First-principles data

(001) TaWMo surface (Fmm2, #42) by DFT-r2SCAN -> surface energy γ 3.0 J m⁻²
Li2ErCuBr6 (C2) by DFT-PBEsol -> B0 12 GPa